Sc4CSe2S in I-4m2, #119 / PBEsol (remark: doubtful: the cell and its end members may not have kept one structure) / energy relative to the composition-weighted average of Sc4CS3 and Sc4CSe3 in their I4/mmm forms 6.784 meV/atom